{"formula": "ordered Mg0.5Zn0.5O", "sg": "P-6m2, hexagonal", "case": "O-site N (next to 3 Mg and 2 Zn), doped with 6.25% nitrogen", "xc": "DFT-PBE", "total spin moment ms of the cell [Bohr magnetons]": 1, "maximum local spin moment [Bohr magnetons]": 0.468}
{"formula": "LuYO3", "sg": "P3m1, trigonal", "case": "Lu-site Zr, +1% biaxial strain in the (0001) plane, 1/6 doping", "xc": "HSEsol", "remark": "doubtful: the k-mesh, or the interpolation on it, may be too coarse", "total spin moment ms of the cell [Bohr magnetons]": 0.000, "maximum local spin moment [Bohr magnetons]": 0.000}
{"formula": "TiSnS4", "sg": "P-3m1, trigonal", "case": "neutral vacancy on the S sublattice (next to 3 Ti), 24-atom simulation cell", "xc": "PBE+D3(BJ)", "total spin moment ms of the cell [Bohr magnetons]": 1.93, "maximum local spin moment [Bohr magnetons]": 0.489}
{"formula": "MgZnSn2O6", "sg": "R3, rhombohedral", "case": "Sn-site Bi (site 2 of 2), substituted fraction x = 1/8", "xc": "RPBE", "total spin moment ms of the cell [Bohr magnetons]": 0.926, "maximum local spin moment [Bohr magnetons]": 0.152}